compound & space group & system & functional & result \\
\hline
InGaP2 & P3m1 & - & GFN1-xTB (tight binding) & lowest optical phonon frequency at Γ (imaginary shown as negative) 54.29 cm-1 \\
rutile GeO$_{2}$ & P4$_{2}$/mnm, tetragonal & +1% axial strain in the [001] direction & PET-OMat-S+D3(BJ) (machine-learned potential) & lowest optical phonon frequency at Γ (imaginary shown as negative) 130.5 cm-1 \\
HfZrO4 & P-4m2 & - & PET-OMAD-S (machine-learned potential) & lowest optical phonon frequency at Γ (imaginary shown as negative) 99.49 cm-1 \\
MgZnO2 & P3m1 & +0.5% biaxial strain in the (0001) plane & DFT (LDA) & lowest optical phonon frequency at Γ (imaginary shown as negative) 136.6 cm-1; average ε$_{∞}$ 3.724 \\
cubic SrB$_{6}$ & Pm$\bar{3}$m, cubic & - & PET-OMAD-S (machine-learned potential) & lowest optical phonon frequency at Γ (imaginary shown as negative) 210.3 cm-1 \\
cubic Ge$_{5}$C$_{3}$ & P$\bar{4}$3m, cubic & +1% axial strain in the [001] direction & GFN1-xTB (tight binding) & lowest optical phonon frequency at Γ (imaginary shown as negative) 113.3 cm-1 \\
CoIrNi2Ge4 & Pm & - & MACE-MPA-0 (machine-learned potential) & lowest optical phonon frequency at Γ (imaginary shown as negative) 88.28 cm-1 \\
CuPt-ordered InGaSb$_{2}$ & - & - & DFT-PBEsol & lowest optical phonon frequency at Γ (imaginary shown as negative) 33.85 cm-1 \\